Computed values

DFT-r2SCAN run on Sn2Zn2MgRb2S8 (C2) finished: theoretical density = 3.66 g/cm3, decomposition energy (negative if stable) = 59 meV/atom, cohesive energy = 3.40 eV per atom
r2SCAN+U run on TaTi3CoO10 (P-1) finished: theoretical density = 5.13 g/cm3
r2SCAN+rVV10 run on Ta3In2HSe6 (P-3c1) finished: theoretical density = 7.84 g/cm3, decomposition energy (negative if stable) = 49 meV/atom, cohesive energy = 4.81 eV per atom, DOS at EF = 0.23 per eV per atom
DFT-r2SCAN run on Li3SeF (Pm-3m) finished: theoretical density = 3.17 g/cm3, decomposition energy (negative if stable) = 62 meV/atom, cohesive energy = 3.69 eV per atom
r2SCAN+U run on Li2FeAlO4 (Pc) finished: theoretical density = 3.16 g/cm3, decomposition energy (negative if stable) = 24 meV/atom
DFT-r2SCAN run on Ba5Nb2O11 (C2/c) finished: theoretical density = 5.97 g/cm3, cohesive energy = 5.99 eV per atom
DFT-r2SCAN run on LiTaO2 (R-3m) finished: theoretical density = 9.53 g/cm3, decomposition energy (negative if stable) = 28 meV/atom, cohesive energy = 6.34 eV per atom
DFT-r2SCAN run on GaZr3N3 (Pbcm) finished: theoretical density = 6.56 g/cm3, cohesive energy = 6.45 eV per atom, DOS at EF = 0.316 per eV per atom